Computed values

When C4H6N4O3Se2 in P-1 is calculated with r²SCAN+D3(BJ) (remark: doubtful), the harmonic mean of the directional hole effective masses is 5.952 mₑ.